Q: What does SevenNet-0 (machine-learned potential) give for W2Ni (Fm-3m, No. 225)?
A: The formation energy is 0.5 eV per atom.